1. triclinic Cd3(BO3)2 (P-1): evGW0 theoretical band gap 4.28 eV
2. monoclinic La4PtO8 (C2/m): r²SCAN+U+rVV10 theoretical least direct gap 2.35 eV